We ran r²SCAN+rVV10 on cubic AgSn₄As₃ in P4̄3m and found that its density is 5.56 g/cc, its decomposition energy ΔEd (compound minus competing phases) is 140 meV atom⁻¹, its E_coh is 3.21 eV/atom and its total density of states (TDOS) at EF is 0.05 per eV per atom.

When orthorhombic GeSeS₂ in P2₁2₁2₁ is calculated with r2SCAN, the density is 3.41 g/cc, the decomposition energy ΔEd (compound minus competing phases) is 84 meV atom⁻¹ and the E_coh is 3.28 eV/atom.

When Sc3O4 in I4/mmm is calculated with r2SCAN, the density is 4.05 g/cc, the E_coh is 6.87 eV/atom and the total density of states (TDOS) at EF is 0.214 per eV per atom.

We ran r2SCAN on MgAl3O in P3m1 (no spin) and found that its density is 2.92 g/cc, its E_coh is 4.17 eV/atom and its total density of states (TDOS) at EF is 0.208 per eV per atom.

We ran r2SCAN on tetragonal Mn₂NiGe in I4/mmm and found that its density is 7.60 g/cc, its decomposition energy ΔEd (compound minus competing phases) is 71 meV atom⁻¹, its E_coh is 3.94 eV/atom and its total density of states (TDOS) at EF is 0.48 per eV per atom.

When monoclinic YSnVS₅ in P2₁/m is calculated with r²SCAN+rVV10, the density is 4.16 g/cc, the decomposition energy ΔEd (compound minus competing phases) is 55 meV atom⁻¹ and the E_coh is 4.81 eV/atom.

When orthorhombic KTlBiF₆ in Pmmm is calculated with r2SCAN, the density is 6.38 g/cc, the decomposition energy ΔEd (compound minus competing phases) is 42 meV atom⁻¹ and the E_coh is 3.66 eV/atom.

We ran r2SCAN on tetragonal Cs₄AuSn₃ in I4̄ and found that its density is 5.02 g/cc, its decomposition energy ΔEd (compound minus competing phases) is 21 meV atom⁻¹ and its E_coh is 2.36 eV/atom.

We ran r²SCAN+rVV10 on monoclinic Y₂Mn₃P₄ in C2/m and found that its density is 4.53 g/cc, its decomposition energy ΔEd (compound minus competing phases) is 104 meV atom⁻¹, its E_coh is 4.76 eV/atom and its total density of states (TDOS) at EF is 0.24 per eV per atom.

Measurements on V2O5 (shcherbinaite, Pmmn) find a density of 3.36 g/cm³ (synthetic). We ran r²SCAN+U on beta-V2O5 in P21/m and found that its density is 3.71 g/cc and its decomposition energy ΔEd (compound minus competing phases) is 23 meV atom⁻¹.

When Bi8Te7 in C2/m is calculated with r²SCAN+rVV10, the density is 8.13 g/cc, the E_coh is 2.73 eV/atom and the total density of states (TDOS) at EF is 0.045 per eV per atom.

When YCrNbO7 in P-1 is calculated with r²SCAN+rVV10, the density is 4.34 g/cc, the decomposition energy ΔEd (compound minus competing phases) is 90 meV atom⁻¹ and the E_coh is 6.20 eV/atom.